Computed values

Task: estimate the r2SCAN result for AgIr$_{2}$Cr (C2/m, No. 12).
Answer: volume 14.5 Å³/atom

Q: What does r²SCAN+rVV10 give for a (101)-oriented TiPb$_{9}$O$_{11}$ surface (P4, No. 75)?
A: The surface energy is 0.49 J/m2.

Q: What does r2SCAN give for ZrCu$_{3}$O$_{5}$ (P2/c, No. 13)?
A: The formation energy is -1.68 eV/atom.

Task: estimate the r2SCAN result for a (20$\bar{2}$3)-oriented NiAs-type chromium monotelluride surface.
Answer: work function 4.31 eV